Within r2SCAN+rVV10, the reaction GeCl2(g) + H* → GeHCl2* (insertion in a surface bond) at a surface Ge atom next to Ge on H/Si(001)-(2×1) surface (calculated in a cell of 2.36 square nanometers) (remark: not checked against measurements) is found to have an activation barrier (from the adsorbed state) of 1.13 eV, a transition-state energy (relative to the separated reactants) of 0.47 eV, a reverse barrier of 1.62 eV and an overall barrier (largest rise from any state to a later one) of 1.13 eV.
The reaction SiMe2Cl2 → SiMe2Cl* + Cl* (SiMe2Cl2 = dichlorodimethylsilane) on bare TiN(100) (1.16 nm² cell) was studied in rev-vdW-DF2//r2SCAN+rVV10 (remark: r2SCAN+rVV10 missed its lab check on barriers; a lower path may exist), where its activation barrier (from the adsorbed state) equals 0.21 eV and its transition-state energy (relative to the separated reactants) equals -1.10 eV.
The reaction H2O(g) → OH* + H* (dissociative adsorption) at neighbouring atoms of two dimers in one row (bare Si and bare Si) on 2×1 reconstruction of the clean Si(001) surface (cell cross-section 2.36 nm² parallel to the surface) was studied in r2SCAN+rVV10 (remark: this method missed its lab check on barriers; the path was followed in a higher electronic state), where its activation barrier (from the adsorbed state) equals 0.30 eV, its transition-state energy (relative to the separated reactants) equals -0.65 eV and its reverse barrier equals 1.97 eV.
Within r2SCAN+rVV10, the etch step (*O)3Si(OH) + HI(g) → (*O)3SiI + H2O(g) (HI replacing OH) on a-SiO2 with 4.1 OH/nm² (initial Si site coordination: 4 O at 1.59/1.61/1.64/1.65 Å, A_cell = 1.45 nm²) (remark: this method missed its lab check on barriers; a lower path may exist; one patch of a glass that a learned potential made; one site of one small amorphous model; the surface is metastable, as it has a lower form) is found to have an activation barrier (from the adsorbed state) of 1.62 eV, a transition-state energy (relative to the separated reactants) of 1.22 eV and a reverse barrier (from the adsorbed products) of 1.10 eV.
The reaction O-H* + O-Hf(OH)3* → (O)2Hf(OH)2* + H2O (condensation; following O-H* + HfCl4 → O-HfCl3* + HCl and then O-HfCl3* + H2O → O-HfCl2(OH)* + HCl and then O-HfCl2(OH)* + H2O → O-HfCl(OH)2* + HCl and then O-HfCl(OH)2* + H2O → O-Hf(OH)3* + HCl; the grafted Hf is bonded to one O and two OH of the surface) on α-Al2O3(0001), hydroxylated, 15.3 bridging OH groups/nm² (cell cross-section 1.37 nm² parallel to the surface) was studied in HSE06-D3(BJ)//r2SCAN+rVV10 (remark: not checked against measurements), where its activation barrier equals 0.66 eV, its reverse barrier (from the adsorbed products) equals 0.37 eV and its overall barrier (largest rise from any state to a later one, desorption included) equals 1.62 eV.
The etch step CCl4(g) → CCl3 (near the surface, with no covalent bond to it) + Cl (on 1 Hf), where the CCl3 is held as a cation (CCl4 breaking its C-Cl bond) on bare monoclinic HfO2(-111) (1.31 nm² cell) was studied in RPBE//r2SCAN+rVV10 (remark: not checked against measurements; the saddle may be that of another motion), where its activation barrier (from the adsorbed state) equals 0.91 eV, its transition-state energy (relative to the separated reactants) equals 1.29 eV, its reverse barrier equals -0.11 eV and its overall barrier (largest rise from any state to a later one) equals 1.40 eV.
Within r2SCAN+rVV10, the reaction O-H* + RuCp2 → O-Ru(C5H5)* + CpH (RuCp2 = bis(cyclopentadienyl)ruthenium) on β-Si3N4(0001) with 6.0 OH and 6.0 NH per nm² (1.50 nm² cell) (remark: this method missed its lab check on barriers; the slab has a lower form) is found to have an activation barrier (from the adsorbed state) of 1.85 eV and a transition-state energy (relative to the separated reactants) of 1.16 eV.
Within optB88-vdW//r2SCAN+rVV10, the reaction HfCp2Me2 → Hf(C5H5)Me2* + C5H5* (HfCp2Me2 = bis(cyclopentadienyl)dimethylhafnium) on bare Cu(111) (0.88 nm² cell) (remark: r2SCAN+rVV10 missed its lab check on barriers; crowded by its periodic images) is found to have an activation barrier (from the adsorbed state) of 1.41 eV and a transition-state energy (relative to the separated reactants) of 0.55 eV.
Within r2SCAN+rVV10, the reaction O-H* + HfCp(OMe)3 → O-Hf(OMe)3* + CpH (HfCp(OMe)3 = (cyclopentadienyl)trimethoxohafnium) on amorphous MoO3 with 4.1 OH per nm² (a model of molybdenum's native oxide) (1.46 nm² cell) (remark: this method missed its lab check on barriers; includes a rearrangement of the surface; one patch of a glass that a learned potential made) is found to have an activation barrier (from the adsorbed state) of 1.08 eV.
Within r2SCAN+rVV10, the etch step *MoOCl + *Cl → MoOCl2(g) (the Mo is an adatom, and takes Cl from the terrace) on Mo(110) bearing 5.4 terrace Cl per nm² (simulation cell with a 1.12 nm² cross-section parallel to the surface) (remark: not checked against measurements) is found to have an activation barrier of 0.34 eV and a reverse barrier (from the adsorbed products) of 0.11 eV.
Within PBE0-D3(BJ) on r2SCAN+rVV10 geometries, the reaction Zr-O + H2O → Zr-OH + H-O of one molecule with one Zr-O bond in glassy ZrSiO4 (one 2.02 Å bond screened for low product energy, nearest neighbours 6 O for the attacked Zr and 3 Zr for the leaving O, whose remaining bonds lie 92° and 159° from this one) (remark: barely checked against measurements; a learned potential made the glass; other bonds change too; probably about 0.2 eV too low, to judge by coupled cluster on molecules; the search is unsure in glasses with a metal; includes the molecule's move from another atom, where it may react more easily; the attacked bond doesn't fully break; a higher saddle may lie on the way) is found to have an activation barrier (from the molecule's lowest state beside the bond) of 1.82 eV.
Within r2SCAN+rVV10, the reaction tBuCOOH → O2CtBu* + H* (by O-H scission; tBuCOOH = pivalic acid) on clean (0001) surface of ruthenium (cell footprint 1.01 nm²) (remark: this method missed its lab check on barriers) is found to have an activation barrier (from the adsorbed state) of 0.37 eV and a transition-state energy (relative to the separated reactants) of -0.90 eV.
Within HSE06-D3(BJ)//r2SCAN+rVV10 with a ωB97M-V cluster correction, the reaction Br* + H* → HBr(g) (recombinative desorption) at two bonded surface atoms (Ge-Br and Sn-H) on otherwise H-covered Ge(110) (1.36 nm² cell) (remark: r2SCAN+rVV10 missed its lab check on barriers) is found to have an activation barrier of 2.01 eV, a reverse barrier (from the adsorbed products) of 0.39 eV and an overall barrier (largest rise from any state to a later one, desorption included) of 2.01 eV.
The etch step (*Ge)SiHF2 + H2O(g) → *GeH + SiHF2(OH)(g) (H2O breaking the last Si-Ge back bond) on hydrogen-terminated germanium (111) with one Ge-H bond per top-layer atom (computational cell spanning 1.25 nm² in the surface plane) was studied in HSE06-D3(BJ)//r2SCAN+rVV10 with a ωB97M-V cluster correction (remark: r2SCAN+rVV10 missed its lab check on barriers), where its activation barrier (from the adsorbed state) equals 1.23 eV, its transition-state energy (relative to the separated reactants) equals 0.98 eV, its reverse barrier (from the adsorbed products) equals 2.06 eV and its overall barrier (largest rise from any state to a later one, desorption included) equals 1.23 eV.
The reaction InCH3(g) + H* → InH(CH3)* (insertion in a surface bond) at a surface P atom on H-covered In0.5Ga0.5P(001), 2×2 reconstructed (one H per dimer, 1.28 nm² cell) was studied in HSE06-D3(BJ)//r2SCAN+rVV10 (remark: not checked against measurements; one random arrangement of the alloy), where its activation barrier (from the adsorbed state) equals 0.89 eV, its transition-state energy (relative to the separated reactants) equals -0.12 eV and its reverse barrier equals 1.24 eV.
The reaction Hf(OiPr)4 → Hf(OiPr)3* + OiPr* (with further changes of bonds; Hf(OiPr)4 = tetraisopropoxohafnium) on Cu2O(100) with a bridging OH density of 5.6 nm⁻², as a model of the native oxide on Cu (cell footprint 1.43 nm²) was studied in HSE06-D3(BJ)//r2SCAN+rVV10 (remark: r2SCAN+rVV10 missed its lab check on barriers; a lower path may exist; crowded by its periodic images; includes a rearrangement of the surface), where its activation barrier (from the adsorbed state) equals 0.77 eV.